DFT results

When an O atom (bonded to 2 In and 1 Ga at 1.83 to 2.09 Å) in amorphous ternary oxide containing indium and gallium in a mole ratio of 1 to 2 (pristine, quenched model 2) is calculated with r²SCAN (remark: such values missed their lab check; a learned potential made the glass), the C_Q(¹⁷O) is 4.35 MHz and the electric field gradient asymmetry parameter is 0.53.
We ran scalar-relativistic Hartree-Fock on the isolated neutral Re–Au diatomic system (lowest state found, impact parameter b = 0, vs. Ecm) (remark: not checked against measurements; lacks spin-orbit coupling, which matters here) and found that its apsis of the collision at 1 eV is 2.187 angstrom, its apsis of the collision at 3 eV is 2.045 angstrom, its apsis of the collision at 10 eV is 1.816 angstrom, its apsis of the collision at 30 eV is 1.555 angstrom, its apsis of the collision at 100 eV is 1.256 angstrom and its apsis of the collision at 300 eV is 1.015 angstrom.
When the gas-phase reaction Hf(CH3)2Cp2 + Si(O)(OSiH3)2 → Hf(OSi(CH3)(OSiH3)2)(CH3)Cp2 (second reactant: a molecular model of a silanone, which is an Si=O; surface modeled: silica) is calculated with r2SCAN-D4//ωB97X-D3(BJ) (remark: not checked against measurements), the enthalpy change from reactants to products at 298 K is -392.2 kJ mol⁻¹.
When a Ga atom (bonded to 4 O; 3.23 Å from the defect) at an O vacancy (charge +2; the missing O was bonded to 1 Ga and 2 Zn; nearest metals Zn at 2.0 Å, Ga at 2.0 Å, Zn at 2.5 Å, Zn at 3.2 Å and Ga at 3.2 Å) in amorphous ternary oxide containing gallium and zinc in a mole ratio of 1 to 5 is calculated with r²SCAN (remark: not checked against measurements; a learned potential made the glass; without the cell's charged background, about 0.2 eV higher per unit of positive charge; with the core hole its sign may differ), the initial-state chemical shift of the Ga 1s binding energy from its mean in the defect-free film is 0.29 eV and the Ga 1s binding energy shift in the initial-state approximation, relative to the same atom without the defect is 0.16 eV.
We ran r2SCAN on a learned potential's geometries on an extra F atom in amorphous Ti35Si22N43 (mean over cells) (remark: a learned potential made the glass) and found that its mean hop length along the easiest endless path is 1.8 Å.
When the dissociative attachment process e + RhH(OAc)₂ → H⁻ + Rh(OAc)₂ in the gas phase is calculated with PBE0-D3(BJ)//ωB97X-D3(BJ) (remark: not checked against measurements), the thermochemical reaction threshold ΔE(0 K) is 1.88 eV.
We ran RPBE ΔSCF on r2SCAN+rVV10 geometries on an N atom (bonded to 2 H, and to 2 Al of the surface) of intact adsorbed NH2 on bare Al(111) (coverage 0.91 per nm²) (remark: not checked against measurements) and found that its N 1s chemical shift from nitrogen bonded to 3 H in the free NH₃ molecule, vacuum-referenced by adding the adsorbate-free surface's work function is -2.84 eV.
When the formation of cyclo[CH(SiI)CHCHCHCH]* and I* from cyclo[CH(SiI₂)CHCHCHCH]* on the Si termination of PtSi(011) (lattice constants b < a < c) is calculated with harmonic transition-state theory on rev-vdW-DF2 (remark: this method missed its lab check on barriers), the log₁₀ of the forward rate constant kf (s⁻¹) at 200 °C is 8.5, the log₁₀ of the forward rate constant kf (s⁻¹) at 300 °C is 9.2, the log₁₀ of the forward rate constant kf (s⁻¹) at 400 °C is 9.8 and the lg(k_rev/s⁻¹) at 300 °C, site-normalised, unit coverages is 6.3.
When the symmetrical tilt grain boundary (112̄7)[11̄00] in hcp rhenium is calculated with r²SCAN (remark: may depend on the cell's size), the shortest Re-Re distance is 2.45 angstrom.
When BaTiO₃ (perovskite, 8 f.u. cell, 7 Zr in place of Ti) (space group P1, single quasi-random configuration, relaxed stress-free cell) is calculated with r2SCAN+rVV10 (remark: not checked against measurements; its symmetry isn't settled), the fraction of O character at the top of the valence band is 0.99, the Ti weight at the conduction band minimum (CBM) is 0.64, the Zr weight at the conduction band minimum (CBM) is 0.28 and the O weight at the conduction band minimum (CBM) is 0.06.
When a vacuum-separated ZrO₂ (101) slab containing 6 cation planes and constructed from the non-centrosymmetric orthorhombic structure (space group Pca2_1) (c as polar axis, F⁻ bound to the positive polar surface and F on O sites of the negative one, areal density 1 per 37 Å² each) is calculated with r2SCAN+rVV10 (remark: not checked against measurements), the longitudinal surface stress along the 5.06 Å edge of the surface cell (negative if compressive) is 0.30 N/m, the in-plane surface stress normal to the 5.06 Å lattice vector (positive = tensile) is 4.72 N/m and the magnitude of the shear component of the surface stress along the 5.06 Å axis is 0.58 N/m.
When the copper–vacancy complex (Cu_Zn–V_Zn) in wurtzite ZnO (charge -2, spin 1/2, about Cs symmetry, nucleus: O with 1 Cu at 1.92 Å and 3 Zn at 1.94 to 1.98 Å, 1.92 Å from the atom with the most spin) is calculated with DD-PBE0 on HSE06 geometries, the isotropic hyperfine parameter a for ¹⁷O is -11.7 MHz, the ¹⁷O anisotropic hfi parameter (A∥ − a)/2 is -7.43 MHz, the eQV_zz/h at the ¹⁷O nucleus is -0.39 MHz and the local spin population from Voronoi analysis is 0.038 electrons.
We ran LDA on r2SCAN+rVV10 geometries on a vacuum-separated Hf₀.₅Zr₀.₅O₂ (101) slab containing 12 cation planes and constructed from the non-centrosymmetric orthorhombic structure (space group Pca2_1) (P ∥ c, alt. Hf/Zr planes, F⁻ ads. on (+) face, O swapped for F on (−) face, 1 each per 37 Å²) (remark: not checked against measurements) and found that its specific surface energy (mean of both faces, relative to the crystal and free HF and H2O at 0 K) is 1.20 J/m², its energy with respect to the bulk monoclinic (P21/c) phase and isolated HF and H₂O molecules at 0 K is 273.4 meV per cation, its energy of the parent bulk crystal relative to the bulk monoclinic (P21/c) phase is 43.3 meV per cation, its energy change relative to the clean slab per surface charge pair added, with HF uptake and H₂O release (negative if favourable) is -4.488 eV and its vacuum level (VL) offset of the +P face with respect to the −P face is -0.31 eV.
We ran PBEsol on MoSi2-type AlAu₂ (relaxed using the r2SCAN functional) (remark: the lattice has imaginary phonons at 295 K in one or more functionals) and found that its average Fermi velocity is 12.3 ×10⁵ m/s.
We ran B3LYP-D4/C-PCM with 12 explicit outer waters on the [MoO₃(C₂H₃O₂)(C₂H₄O₂)]⁻ anion in water (octahedral, singlet, ligand bound by 3 carboxyl O, protonated at carboxyl O; ligand, in any protonation state: acetate) and found that its average Mo–O bond distance for coordinated carboxy groups is 2.305 angstrom, its average Mo–O(oxo) bond length is 1.738 angstrom, its number of H-bonds donated to outer-shell waters is 0.00 and its number of H-bonds accepted by the solute from the outer waters is 7.
We ran a mean-field microkinetic model on r2SCAN+rVV10//rev-vdW-DF2 (worse than guessing on published processes) on Rh thermal ALD on Rh(111) with CpRh(cod) as precursor and N₂O as co-reactant (doses: 10 Pa for 2 s then 100 Pa for 10 s, with 5 s purges, cod: 1,5-cyclooctadiene) (remark: this model missed its lab check; the model has no sink for the precursor's carbon, so any that stays limits growth; the slab's lower magnetic state isn't used; self-limited growth, with solid C favoured) and found that its net growth per cycle (GPC) of Rh at 300 °C is 1.2 atoms/nm².